MgPb2Zn3Te6 (space group Pmm2) / SCAN+rVV10 / m$_{h}$* (harmonic average over directions): 0.535 m0